DFT-r2SCAN gives the (0001) surface of Bi2MgO6 in P-31m (remark: may be polar) a surface energy of 1.1 J/m2.
DFT-PBEsol gives a (110) slab of fluorite-type cobalt disilicide in Fm-3m (no spin) a surface energy of 2.0 J/m2.
DFT-r2SCAN predicts that a (110) slab of Li₃Zn₄NbSe₄S₄ in P-4 has a surface energy of 0.6 J/m2.
r2SCAN+U gives a (110) slab of Ba₃HgMn₄(SO₄)₈ in P1 a surface energy of 0.4 J/m2.
r2SCAN+rVV10 predicts that a (10-13) slab of NaTaTe₂ in P6₃/mmc (remark: may be polar) has a surface energy of 0.6 J/m2.
DFT-r2SCAN gives a (116) slab of chalcopyrite zinc germanium diphosphide a surface energy of 1.0 J/m2.
DFT-r2SCAN gives the (0001) surface of Th5Be4Ga2Ge2Si3 in P3m1 a surface energy of 0.6 J/m2.
r2SCAN+U+rVV10 predicts that a (001) slab of Sr₃CuNb₂O₉ in C2/m (remark: may be polar) has a surface energy of 1.5 J/m2.
DFT-r2SCAN gives a (102) slab of Mn₅Ga₁₂ in Amm2 a surface energy of 1.0 J/m2.
DFT-r2SCAN predicts that a (100) slab of Sr₇Sn₂₃Sb₂O₃₂ in P1 (remark: may be polar) has a surface energy of 0.6 J/m2.
r2SCAN+rVV10 predicts that a (21-30) slab of RbScO₂ in P6₃/mmc has a surface energy of 0.9 J/m2.
DFT-r2SCAN gives a (121) slab of gamma′-Cu₃Al a surface energy of 1.6 J/m2.
r2SCAN+rVV10 gives a (021) slab of CaSn₂Bi in Cmcm a surface energy of 0.6 J/m2.
r2SCAN+rVV10 gives the (001) surface of Sr5Ir4As4Br2F4 in I4mm a surface energy of 0.3 J/m2.
r2SCAN+rVV10 gives a (0001) slab of Zr₃Pb₂C₂ in R-3m a surface energy of 0.5 J/m2.
DFT-r2SCAN predicts that the (10-12) surface of TaNbN2 in P-6m2 has a surface energy of 3.2 J/m2.
DFT-r2SCAN predicts that a (010) slab of BeGa₂SiN₄ in Pc has a surface energy of 1.6 J/m2.
DFT-r2SCAN predicts that the (01-18) surface of Zr4W5Mo3 in R-3m has a surface energy of 3.1 J/m2.
DFT-r2SCAN gives a (001) slab of NbFeGe₂ in Pbam a surface energy of 1.2 J/m2.
r2SCAN+rVV10 gives a (120) slab of Rb₃CrSe₄ in Pnma (remark: perhaps lowered by a distortion) a surface energy of 0.3 J/m2.
DFT-r2SCAN predicts that the (110) surface of Zr4BC in Imma has a surface energy of 1.7 J/m2.
DFT-r2SCAN predicts that a (0001) slab of Ba₁₃Au₁₄Bi₁₄ in R-3m has a surface energy of 0.4 J/m2.
DFT-r2SCAN predicts that a (11-22) slab of BiSbSiO₆ in P312 has a surface energy of 0.9 J/m2.
DFT-r2SCAN predicts that a (110) slab of Cu₂ZnSiS₄ (CZSiS) in Cmcm has a surface energy of 0.2 J/m2.